{"formula": "vacuum-separated Hf0.5Zr0.5O2 (001) slab containing 6 cation planes and constructed from the non-centrosymmetric orthorhombic structure (space group Pca2_1)", "case": "polar axis c, Hf and Zr in alternate planes, 1×2 cell, with 2 × (OH⁻ added on the positive face and H⁺ added on the negative face), doped with 1 Ti for Hf per 53 Å² cell, dopants in the outermost cation layer at the polarization's positive face", "xc": "PBEsol on r²SCAN+rVV10 geometries", "remark": "not checked against measurements; sensitive to the arrangement of H", "doping-induced change in the vacuum level difference (positive polar surface minus negative polar surface) [eV]": -0.09}
{"formula": "vacuum-separated HfO2 (001) slab containing 6 cation planes and constructed from the non-centrosymmetric orthorhombic structure (space group Pca2_1)", "case": "polar axis c, 1×2 cell, with 2 × (OH⁻ added on the positive face and H⁺ added on the negative face), doped with 2 In for Hf and 1 O vacancy per 52 Å² cell, dopants in the middle layers", "xc": "r²SCAN on r²SCAN+rVV10 geometries", "remark": "not checked against measurements; sensitive to the arrangement of H; its sign can depend on which middle layer the dopants took", "doping-induced change in the vacuum level difference (positive polar surface minus negative polar surface) [eV]": -1.46}